Calculated properties

We ran r2SCAN on Zr2TiMoN4 in I-4m2 (+2% biaxial strain in the (001) plane) and found that its lattice constant a is 4.550 Å, its lattice constant c is 8.745 Å, its density is 7.013 g/cm³, its mean distance to the nearest neighbour is 2.165 Å, its shortest distance from Mo to its first shell of neighbours is 2.196 Å and its longest distance from Mo to its first shell of neighbours is 2.276 Å.
We ran PBEsol on Fe2BiAsO6 in R3, #146 (+2% (0001) biaxial strain) and found that its lattice constant a is 5.514 Å, its lattice constant c is 13.67 Å, its density is 6.802 g/cm³, its mean distance to the nearest neighbour is 1.919 Å, its shortest distance from Bi to its first shell of neighbours is 2.281 Å and its longest distance from Bi to its first shell of neighbours is 2.601 Å.
When HfTeF2 in P4/mmm, #123 (-2% (001) biaxial strain) is calculated with PBEsol, the lattice constant a is 4.022 Å, the lattice constant c is 5.485 Å, the density is 6.439 g/cm³, the mean distance to the nearest neighbour is 2.194 Å, the shortest distance from Hf to its first shell of neighbours is 2.011 Å and the longest distance from Hf to its first shell of neighbours is 2.011 Å.
When Na2Bi2SO3 in Imm2 (at 2 GPa) is calculated with PBE, the lattice constant a is 4.681 Å, the lattice constant b is 4.756 Å, the lattice constant c is 14.12 Å, the density is 5.749 g/cm³, the mean distance to the nearest neighbour is 2.352 Å and the longest distance from Bi to its first shell of neighbours is 2.386 Å.
We ran PBEsol on ordered Ge0.25Si0.75O2 in Cmmm, #65 (+1.6% (001) biaxial strain) and found that its lattice constant a is 6.082 Å, its lattice constant b is 6.130 Å, its lattice constant c is 5.429 Å, its density is 4.674 g/cm³, its mean distance to the nearest neighbour is 1.780 Å and its shortest distance from O to its first shell of neighbours is 1.763 Å.
We ran rev-vdW-DF2 on InGaAsCl in R3m, #160 and found that its lattice constant a is 4.028 Å, its lattice constant c is 24.79 Å, its density is 4.219 g/cm³ and its mean distance to the nearest neighbour is 2.616 Å.
We ran PBEsol on Co2Pd in Cmcm, #63 (spin polarisation off) and found that its lattice constant a is 2.555 Å, its lattice constant c is 4.069 Å, its density is 10.56 g/cm³ and its mean distance to the nearest neighbour is 2.419 Å.
When TaCrMoC3 in P3m1, #156 (-1% (0001) biaxial strain) is calculated with PBE, the lattice constant a is 3.062 Å, the lattice constant c is 7.415 Å, the density is 10.06 g/cm³, the mean distance to the nearest neighbour is 2.140 Å, the shortest distance from Mo to its first shell of neighbours is 2.181 Å and the longest distance from Mo to its first shell of neighbours is 2.181 Å.